* chromium aluminum carbide MAX phase (P6$_{3}$/mmc, #194), W as a dilute alloying solute: DFT-r2SCAN (remark: it replaces Cr; with a chemical potential of -0.06 eV for the replaced atom) dissolution energy from the elemental solute 0.20 eV